DFT results

| formula | symmetry | case | measured | theory | remark | result |
|---|---|---|---|---|---|---|
| rutile-type IrO2 | - | - | - | GGA-PBEsol | - | lowest zone-centre optic mode frequency (negative when imaginary) 177.2 cm^-1 |
| KHSe | R3m | - | - | r²SCAN | - | lowest zone-centre optic mode frequency (negative when imaginary) 91.34 cm^-1 |
| ordered AlAs0.4Sb0.6 | R3m | - | - | PET-OMAD-S (machine-learned potential) | - | lowest zone-centre optic mode frequency (negative when imaginary) 38.68 cm^-1; lattice thermal conductivity at room temperature, averaged over x, y and z 26.47 W/m-K; lattice thermal conductivity κ⊥ (normal to c) at room temperature 29.53 W/m-K; κl,avg (300 K, no isotope scattering) 26.79 W/m-K |
| CaAgZnSi2 | I-4m2 | - | - | MACE-MPA-0 (machine-learned potential) | - | lowest zone-centre optic mode frequency (negative when imaginary) 69.41 cm^-1 |
| Rb2NaInF6 | I4/m | under biaxial strain of +3.6% in the (110) plane, other dimensions fixed | - | r²SCAN | doubtful | lowest zone-centre optic mode frequency (negative when imaginary) 25.42 cm^-1; average electronic part of the relative permittivity 2.037; n_avg (long-wavelength limit, mean over directions) 1.427 |
| Al4GaNPAs3 | Cm | - | - | PET-MAD-S 1.6 (machine-learned potential) | - | lowest zone-centre optic mode frequency (negative when imaginary) 51.61 cm^-1 |
| KLa2NbO6 | C2/m | -1.5% biaxial strain parallel to (010) | - | r²SCAN | - | lowest zone-centre optic mode frequency (negative when imaginary) 97.34 cm^-1 |
| GaAl4N2P3 | I-4m2 | under biaxial strain of +1.6% in the (001) plane, other dimensions fixed | - | SG4 | - | lowest zone-centre optic mode frequency (negative when imaginary) 90.23 cm^-1 |
| K2CdCl2Br2 | I4/mmm | at the lattice parameters of Rb2CdCl2Br2 | - | WC | - | lowest zone-centre optic mode frequency (negative when imaginary) 24.35 cm^-1 |
| ordered In0.75Al0.25As | I-42m | - | - | HSE06 | - | lowest zone-centre optic mode frequency (negative when imaginary) 62.41 cm^-1 |
| GaN | - | +2% biaxial strain parallel to (11-20) | GaN (P63mc): thermal conductivity 2 W/(cm K) (single crystal, 1e+18 carriers per cm³, in the basal plane, 298 K, n-type, laser flash); unstrained GaN (P63mc): thermal conductivity 2.3 W/(cm K) (bulk), thermal conductivity 200 W/(m K) (along c); unstrained GaN (wurtzite, P63mc): electronic permittivity 5.35 (high-frequency) | GGA-PBEsol | - | lowest zone-centre optic mode frequency (negative when imaginary) 135.6 cm^-1; average electronic part of the relative permittivity 6.106; lattice thermal conductivity at room temperature, averaged over x, y and z 175.6 W/m-K; lattice thermal conductivity κ⊥ (normal to c) at room temperature 178.9 W/m-K; c-axis κ_lat at room temperature 168.9 W/m-K; κl,avg (300 K, no isotope scattering) 234.4 W/m-K |
| Heusler ScCo2Sn | - | - | - | LDA | - | lowest zone-centre optic mode frequency (negative when imaginary) 188.8 cm^-1 |
| TiWMo2Si8 | P4/mmm | - | - | HSE06 | - | lowest zone-centre optic mode frequency (negative when imaginary) 112.7 cm^-1 |
| ordered ZrTa0.5Nb0.5Ge | Immm | +3% biaxial strain parallel to (001) | - | GGA-PBEsol | - | lowest zone-centre optic mode frequency (negative when imaginary) 105.7 cm^-1 |
| Ca2AuCuP2 | P-6m2 | +1% biaxial strain in the (10-10) plane, other dimensions held | - | GGA-PBEsol | - | lowest zone-centre optic mode frequency (negative when imaginary) 70.65 cm^-1 |
| Cr2CSn | P63/mmc | at the lattice parameters of V2CSn | - | SevenNet-0 (machine-learned potential) | - | lowest zone-centre optic mode frequency (negative when imaginary) 55.64 cm^-1 |